Simulation summary

Si(100)-(2×1), with one H on each dimer atom, inhibitor layer of 3-hexyne (bound by hexyne + H* → C6H11*), 1.18 nm² cell, 0.8 molecules per nm² | r²SCAN+rVV10 (remark: this layer may not form) | average C-Si bond length to the surface: 1.87 Å | mean Bader charge of the largest adsorbed fragment of a molecule: -0.70 e | change in cell dipole moment relative to the uninhibited surface, positive with the positive end outward: 0.24 e Å